a C vacancy near the interface of SiO2 on 4H-SiC(1-100), 3.8 Å into the 4H-SiC from interface 2, at a site bonded to 4 Si; HISS (remark: one site in one model; the same calculation in HSE06 missed its lab check); +2/+1 trap level above the valence band edge of 4H-SiC: 1.75 eV; +1/0 trap level above the valence band edge of 4H-SiC: 1.92 eV; 0/-1 trap level above the valence band edge of 4H-SiC: 3.07 eV; -1/-2 trap level above the valence band edge of 4H-SiC: 3.13 eV